Simulation summary

## Zn6SeS2Te3 in P31m, +1.6% biaxial strain in the (0001) plane
PET-OMat-S (machine-learned potential) results
lowest Γ-point phonon frequency excluding acoustic modes (imaginary reported as negative): 46.30 1/cm

## In₆N₅Sb in Cm
r2SCAN meta-GGA results
remark: doubtful
mean density of states in a window of roughly ±0.4 eV centred on E_F: 0.081 states/eV per atom

## Sr₂PbTiO₆ in P4/mmm
DFT (PBEsol) results
enthalpy of formation: -2.46 eV per atom

## CuAuSn₈ in C222
DFT (PBE) results
enthalpy of formation: 0.02 eV per atom

## RbAgO in P4/nmm
PBE+D3(BJ) results
remark: doubtful: it includes the strain energy of another functional's geometry
enthalpy of formation: -0.26 eV per atom

## Y₄InN₅ in Immm
DFT (PBEsol) results
mass density: 6.416 g/cc
mean NN distance: 2.394 Å
a-axis lattice constant: 3.417 Å
unit-cell edge length b: 4.839 Å
c: 16.92 Å
average distance from the Y site to its 6 nearest neighbors: 2.410 Å

## Lu₂MnFe₃ in P3m1
DFT (PBE) results
magnetic moment per atom: 0.00 Bohr magnetons per atom

## Ga5AlP3As3 in Pm, +3.6% biaxial strain in the (010) plane, other dimensions held
DFT (PBE) results
mean NN distance: 2.466 Å
d_min(As–first shell): 2.503 Å
longest As bond length in the first coordination shell: 2.569 Å

## Nd₂Fe₁₅Si₂ in R3̄m
DFT (PBE) results
enthalpy of formation: -0.03 eV per atom

## Zr₄S₅SeTe₂ in P3m1, 2 GPa
r2SCAN meta-GGA results
mean density of states in a window of roughly ±0.4 eV centred on E_F: 0.387 states/eV per atom

## Al₃GaAs₄ in P3m1
MACE-MPA-0 (machine-learned potential) results
elastic modulus C44: 27.70 GPa
Poisson's ratio (Hill): 0.316
theoretical Vickers hardness (H_v, empirical model): 5.075 GPa
longitudinal sound velocity v_l (polycrystalline): 5.617 km s⁻¹
transverse sound velocity v_t of the polycrystalline aggregate: 2.911 km s⁻¹
Debye temperature from elastic constants: 338.4 K

## MnCoPt2 in Pmmm
DFT-LDA results
mean density of states in a window of roughly ±0.4 eV centred on E_F: 1.069 states/eV per atom
largest single-site spin moment (m_max): 3.312 μ_B

## MnPd₂Ni in Pmm2, under +5.4% shear between [100] and [010]
DFT (PBEsol) results
mean density of states in a window of roughly ±0.2 eV centred on E_F: 1.183 states/eV per atom
mean Fermi velocity ⟨v_F⟩: 2.296 10⁵ m/s
largest single-site spin moment (m_max): 3.482 μ_B
strain energy: 12.44 meV/atom
stress in shear: 5.563 GPa

## In₂GaP₃ in P3m1
HSE06 hybrid DFT results
computed lowest direct band-gap energy E_dir: 1.393 eV

## AlB₃As₄ in Imm2, 1.5 GPa
rev-vdW-DF2 results
atomic volume: 15.8 Å^3/atom

## Sr₂ZrNbO₆ in C2/m
SevenNet-0 (machine-learned potential) results
compression modulus: 150 GPa